Crystal & Space group & System & Method & V/N [A^3/atom] \\
\hline
cubic strontium magnesium germanide SrMg$_3$Ge$_2$ & Pn$\bar{3}$m, #224 & - & r²SCAN & 26.2 \\
NbRu2Ge & Fm-3m & - & r²SCAN & 14.6 \\
Sc4GaN5 & C2/m & - & PET-OMat-S (machine-learned potential) & 11.2 \\
rhombohedral scandium aluminum nitride Sc$_3$Al$_2$N$_5$ & R$\bar{3}$m, #166 & +2% biaxial strain in the (0001) plane & r²SCAN & 10.5 \\
rhombohedral copper manganese tin oxide CuMn$_2$SnO$_6$ & R3, #146 & - & r²SCAN & 10.6 \\
orthorhombic Al$_2$In intermetallic & Pmmn, #59 & - & mBEEF & 19.6 \\
monoclinic yttrium copper selenide YCuSe$_2$ & C2/m, #12 & - & LDA & 21.4 \\
trigonal tin oxide Sn$_2$O & P$\bar{3}$m1, #164 & - & LDA & 18.4 \\
IrPt4 & I4/m & - & r²SCAN & 15.1 \\
tetragonal MgSc$_2$SiN$_4$ & I$\bar{4}$2m, #121 & - & PET-OMat-S+D3(BJ) (machine-learned potential) & 12.5 \\
AlGeTe & R-3m & - & LDA & 27.2 \\
tetragonal KRbH$_2$F$_4$ & I422, #97 & at 2 GPa & r2SCAN+D3(BJ)-ATM & 13.4 \\